HSE12s+SOC gives monoclinic Cu2HgSiS3Se (010) (#8) (slab thickness = 15.5 Å) a calculated energy band gap of 1.98 eV.

hybrid DFT (HSE06) predicts that orthorhombic lutetium sesquitelluride (001) (#70) (slab thickness = 12.6 Å) has a calculated energy band gap of 1.83 eV.

hybrid DFT (HSE06) predicts that tetragonal Ti4Pt5Zn (#123) has a calculated energy band gap of 0.00 eV.

HSEsol gives rhombohedral RbK4CuSb2 (11-20) (#166) (slab thickness = 11.8 Å) a calculated energy band gap of 0.81 eV.

hybrid DFT (HSE06) predicts that a (100) film of HfPt2Cu (about 8 Å thick ({110} on the underlying tetragonal axes)) has a calculated energy band gap of 0.00 eV.

sX-LDA gives monoclinic hafnium dioxide (100) (slab thickness = 10.0 Å) a calculated energy band gap of 4.82 eV. In the lab, bulk HfO2 (monoclinic, P21/c) shows a band gap of 5.7 eV.

MS-PBEl gives orthorhombic ScTiN (010) (#62) (slab thickness = 9.4 Å) a calculated energy band gap of 0.00 eV.

GW (G0W0@r²SCAN) predicts that K2GeI4 (Fmmm) has a calculated energy band gap of 1.64 eV.